{"formula": "Sr2HfSnO6 (strontium hafnium tin oxide)", "sg": "I4/m", "xc": "PBE", "lattice constant a [Å]": 5.769, "lattice constant c [Å]": 8.303}
{"formula": "rocksalt columbium carbide (001)", "case": "13.4 Å thick layer", "measured": "NbC (Fm-3m): work function = 3.8 eV", "xc": "LDA", "work function [eV]": 4.02}
{"formula": "Sc3Ga2N5 (scandium gallium nitride)", "sg": "C2/m", "xc": "PBEsol", "bulk modulus [GPa]": 211}
{"formula": "C1 Hf4 N2 (100)", "sg": "I4/mmm", "case": "11.2 Å thick layer", "xc": "r2SCAN", "work function [eV]": 2.88}
{"formula": "Al10 As4 P1 Sb5", "sg": "P1", "case": "neutral Al self-interstitial (Al_i), 40-atom supercell, elemental reference states", "xc": "WC", "remark": "doubtful: it includes the strain energy of another functional's geometry", "defect formation energy [eV]": 2.31}
{"formula": "cupric selenide (CuSe)", "sg": "F-43m", "case": "(110) surface plane, 9.6 Å thick layer", "xc": "r2SCAN", "theoretical band gap [eV]": 0.00}
{"formula": "Al3NPSb", "sg": "Cm", "case": "(010) surface, 7.3 Å film", "xc": "PET-OMAD-S (machine-learned potential)", "surface energy [J/m2]": 0.64}
{"formula": "intermetallic Li2AgCd (110)", "sg": "F-43m", "case": "11.4 Å thick layer", "xc": "PBE", "remark": "doubtful", "density of states within about 0.2 eV of the Fermi level [states/eV per atom]": 0.393}
{"formula": "rocksalt lithium bromide", "case": "neutral Br vacancy defect (Vac_Br), periodic cell with 54 atoms", "xc": "r2SCAN", "net spin moment of the cell [μB]": 1, "largest spin moment on one atom [μB]": 0.023}
{"formula": "As1 P1 Ta2", "sg": "Pc", "xc": "PET-OMAD-S (machine-learned potential)", "energy of formation [eV/atom]": -0.80}
{"formula": "intermetallic MgZr2TiBi2 (100)", "sg": "Immm", "case": "8.3 Å thick layer", "xc": "PBE", "work function [eV]": 3.84}
{"formula": "intermetallic AuAg4In3", "sg": "P-6m2", "case": "substitutional Cd on the In site (Cd_In) (next to 12 In), substitution level 1/12", "xc": "PBE", "remark": "doubtful", "density of states within about 0.4 eV of the Fermi level [states/eV per atom]": 0.302}
{"formula": "TaNbC2 (tantalum niobium carbide)", "sg": "C2/m", "xc": "PBEsol", "bulk modulus [GPa]": 332}
{"formula": "Al1 As1 In3 P3", "sg": "Pm", "case": "neutral In vacancy defect (Vac_In) (site 1 of 3), periodic cell with 32 atoms", "xc": "PBE", "remark": "doubtful: the moment doesn't fit the electron count, so bands are partly filled on this k-mesh", "net spin moment of the cell [μB]": 1.323, "largest spin moment on one atom [μB]": 0.222}
{"formula": "Cu3In2AlO6 (copper indium aluminum oxide)", "sg": "C2/m", "xc": "PBEsol", "volume [Å³/atom]": 12.4}
{"formula": "Cd2 Se1 Te1", "sg": "R3m", "case": "neutral Cd vacancy defect (Vac_Cd) (next to 3 Se and 1 Te), 28-atom supercell, elemental reference states", "xc": "TPSS", "remark": "doubtful: it includes the strain energy of another functional's geometry", "defect formation energy [eV]": 2.66}
{"formula": "C49 titanium disilicide (001)", "case": "5.4 Å thick layer", "xc": "LDA", "density of states within about 0.2 eV of the Fermi level [states/eV per atom]": 0.513}
{"formula": "In3 N1 P2 (11-20)", "sg": "P3m1", "case": "3.9 Å thick layer", "xc": "PBEsol", "ionization energy [eV]": 5.50}
{"formula": "S1 Se3 W2", "sg": "P3m1", "case": "neutral Se-on-W antisite (Se_W) (next to 3 S and 3 Se), 24-atom supercell, elemental reference states", "xc": "LDA", "remark": "doubtful: it includes the strain energy of another functional's geometry", "defect formation energy [eV]": 5.00}
{"formula": "Mo1 Se1 Te1", "sg": "P-3m1", "case": "substitutional As on the Se site (As_Se), substitution level 1/8", "xc": "rev-vdW-DF2", "lattice constant a [Å]": 3.429, "lattice constant c [Å]": 13.38, "mean distance from the doped site to its 3 nearest neighbours [Å]": 2.537, "change in volume per atom [%]": -0.725}
{"formula": "Nb2O5", "sg": "Pmmn", "case": "(010) surface, 19.3 Å film", "measured": "Nb2O5 (phase not stated): ionisation energy = 7.79 eV", "xc": "PBEsol", "ionization energy [eV]": 5.85}
{"formula": "B1 zirconium(III) nitride", "case": "substitutional P on the N site (P_N), substitution level 1/16", "xc": "PBEsol", "lattice constant a [Å]": 4.601, "mean distance from the doped site to its 6 nearest neighbours [Å]": 2.432, "change in volume per atom [%]": 3.269}
{"formula": "PdPtTe2 (palladium platinum telluride)", "sg": "P-3m1", "case": "(11-20) surface plane, 4.2 Å thick layer", "xc": "PBEsol", "theoretical band gap [eV]": 0.00}
{"formula": "Br1 Cl1 N2 Zr2", "sg": "R3m", "case": "isolated sheet, 1-layer-thick film", "xc": "LDA", "remark": "doubtful", "ionization energy [eV]": 6.86}